Computed values

According to r2SCAN, a Zn atom (neighbours O at 1.90, 1.95, 2.07 and 2.13 Å; nearest metal Ga at 2.83 Å) in amorphous InGaZnO4 of low density (5.24 g/cm³) (defect-free, quenched sample 6) (remark: not checked against measurements; a learned potential made the glass) has an initial-state Zn 1s binding-energy shift (relative to its element's mean in the defect-free film) of 0.26 eV.